DFT results

## non-crystalline In-Zn oxide of metal composition In:Zn = 2:1, O atom (neighbours In at 2.13 Å (which has 6 O), In at 2.18 Å (5 O), In at 2.19 Å (6 O), In at 2.23 Å (4 O); 2.61 Å from the defect) at an O vacancy with one H 3.1 Å away (charge 0; as H on metal; the missing O was bonded to 3 In and 1 Zn; the metals nearest to the vacant site are In at 1.8 Å, In at 2.2 Å, In at 2.2 Å, In at 3.4 Å and In at 3.5 Å)
DFT (r2SCAN) results
remark: not checked against measurements; a learned potential made the glass; the structure isn't a minimum in HSE06; this form is never the stable one in HSE06
¹⁷O isotropic hfcc: -22.3 MHz
¹⁷O hyperfine principal value (smallest in magnitude): -13.5 MHz
intermediate-magnitude ¹⁷O A-tensor principal component: -14.0 MHz
¹⁷O hyperfine coupling Azz (largest-magnitude principal value): -39.3 MHz

## m-hafnium(IV) oxide, pair made of substitutional F on the O site and substitutional Ba on the Hf site (F_O–Ba_Hf), ground-state configuration in each charge state
hybrid DFT (HSE06) results
remark: not checked against measurements
change in defect formation energy at -1.5% volumetric strain under hydrostatic deformation, charge state -1, Fermi level at the VBM: 346 meV
change in defect formation energy at +1.5% volumetric strain under hydrostatic deformation, charge state -1, Fermi level at the VBM: -377 meV
formation energy at +2% (001) biaxial strain relative to the unstrained crystal, charge state -1, Fermi level at the valence band maximum: -728 meV
formation energy relative to the unstrained crystal at -1% strain under [100] uniaxial stress, charge -1, Fermi energy at the valence band edge: 150 meV
formation energy relative to the unstrained crystal at +1% strain under [100] uniaxial stress, charge -1, Fermi energy at the valence band edge: -167 meV

## iPrOH adsorbed on bare In0.5Ga0.5As(110), 0.69 intact molecules per nm²
HSE06-D3//r²SCAN+rVV10 results
remark: the same calculation in r2SCAN+rVV10 missed its lab check; the alloy is an ordered stand-in
E_ads (negative for stable adsorption): -1.15 eV

## rutile tin(IV) oxide [P4_2/mnm, #136], substitutional W on the Sn site (W_Sn), charge +1, spin 1/2, about D2h symmetry, nucleus: O with 1 W at 1.95 Å and 2 Sn at 2.15 Å, 1.95 Å from the atom with the most spin, mean of 2 alike
r²SCAN on HSE06 geometries results
remark: sensitive to the k-mesh
electric quadrupole interaction constant eQV_zz/h of O-17: 3.72 MHz
spin density integrated over the atom's Voronoi cell: -0.005 electrons